Simulation summary

When monoclinic ordered GeS0.5Te0.5 (space group Pm, monoclinic) ((001) biaxial strain, ε = -1%) is calculated with DFT-PBEsol, the longest distance from Ge to its first shell of neighbours is 2.540 Å and the strain normal to the (001) plane is 0.107 %.
When orthorhombic GeN2Zn ((100) biaxial strain, ε = -1.5%) is calculated with B3LYP, the calculated smallest direct gap is 3.546 eV. Measurements on unstrained GeN2Zn (Pna21) find a band gap of 3.4 eV (direct).